| compound | symmetry | theory | bulk modulus [GPa] | experiment |
|---|---|---|---|---|
| C15 TaV2 | Fd-3m, cubic | r2SCAN+rVV10 | 212 | bulk modulus 194 GPa (C15, 298 K) |
| rhombohedral Zr6CCl12 | R-3, rhombohedral | DFT (r2SCAN) | 28 | - |
| orthorhombic K2NaGaSb2 | Ibam, orthorhombic | r2SCAN+rVV10 | 21 | - |
| Co3BeSi4 | C2/m | DFT (r2SCAN) | 199 | - |
| trigonal Fe6Si6H | P3, trigonal | DFT (r2SCAN) | 216 | - |
| ThCr2Si2-type SmNi2As2 | - | r2SCAN+rVV10 | 129 | - |
| orthorhombic CaNiCo2O6 | Pnma, orthorhombic | r2SCAN+rVV10 | 182 | - |
| cubic Cs2Sn2O3 | I2_13, cubic | r2SCAN+rVV10 | 26 | - |
| orthorhombic LaSc2O4 | Cmcm, orthorhombic | DFT (r2SCAN) | 171 | - |
| orthorhombic CsFe4Te4 | Pmmm, orthorhombic | DFT (r2SCAN) | 18 | - |
| hexagonal Nb2SnB | P6_3/mmc, hexagonal | DFT (PBEsol) | 167 | - |
| trigonal Zr3Ru5SiSb2 | P3m1, trigonal | DFT (r2SCAN) | 196 | - |
| Ti2NbRe | Fm-3m | DFT (r2SCAN) | 153 | - |
| monoclinic Pb2In2S5 | C2/m, monoclinic | DFT (r2SCAN) | 32 | - |
| orthorhombic BiMnPtO5 | Pbam, orthorhombic | DFT (r2SCAN) | 136 | - |
| cubic ordered Hf0.5Ti0.5Os | Fm-3m, cubic | DFT (r2SCAN) | 246 | - |